With rev-vdW-DF2, we obtain for Nb on Mo's site beside N on S's site in free-standing monolayer 2H-MoS2 (remark: not checked against measurements) a binding energy of the complex for neutral defects (isolated defects minus complex) of 0.47 eV.

With rev-vdW-DF2, we obtain for Ru on W's site beside a vacancy of S in free-standing monolayer 2H-WS2 (remark: not checked against measurements) a binding energy of the complex for neutral defects (isolated defects minus complex) of 1.59 eV.

With r2SCAN+rVV10, we obtain for tin atom replacing tungsten next to a missing selenium atom in a free-standing 2H-WSe2 monolayer (remark: not checked against measurements) a binding energy of the complex for neutral defects (isolated defects minus complex) of 1.23 eV.